Computed values

delafossite CuInO₂ (R3̄m), Gd dopant on an In site, 1 out of 7; SevenNet-l3i5 (machine-learned potential); energy of substitution -4.54 eV
Sr₈AuP₅ (I4̄), O dopant on a P site (site 2 of 2), 1 out of 10; r²SCAN+D4; energy of substitution -1.48 eV